Calculations on the reaction Zr(acnac)* + F* + Hacnac(g) → Zr(acnac)2* + HF(g) (acnac = 4-iminopent-2-en-2-olate) at a top Zr atom (originally bonded to 6 F; already out on the surface, 6.4 Å from its lattice site) on fluorinated monoclinic ZrO2(-111), with 18.0 F per nm² (in a rebuilt form of the surface, 1.33 nm² cell) with r2SCAN+rVV10 (remark: not checked against measurements; includes a rearrangement of the surface; the surface has many rebuilt forms, and lower ones may exist; the surface is metastable, as it has a lower form) yield a reaction energy of the ligand's uptake of -0.60 eV.
With RPBE//r2SCAN+rVV10, we obtain for the reaction Al(C2H5)* + F* + Zn(C2H5)2(g) → Al(C2H5)2* + ZnF(C2H5)(g) at a top Al atom (originally bonded to 5 F) on alpha-AlF$_{3}$(11-20) (1.39 nm² cell) (remark: not checked against measurements; a state may be metastable) a reaction energy of the ligand's uptake of 2.21 eV.
With RPBE//r2SCAN+rVV10, we obtain for the reaction AlCl3(NMe3)* + NMe3(g) → AlCl3(NMe3)2* at a top Al atom (originally bonded to 3 O) on bare α-Al2O3(0001) (1.37 nm² cell) (remark: not checked against measurements; a state may be metastable) a reaction energy of the ligand's uptake of 0.24 eV.
Calculations on the reaction Zr(tfac)3* + F* + Htfac(g) → Zr(tfac)4* + HF(g) (tfac = trifluoroacetylacetonate) at the added Zr atom (originally bonded to 6 F) on β-ZrF$_{4}$(100) bearing one additional ZrF$_{4}$ unit (1.54 nm² cell) with RPBE//r2SCAN+rVV10 (remark: not checked against measurements; a state may be metastable; crowded by its periodic images) yield a reaction energy of the ligand's uptake of 1.93 eV.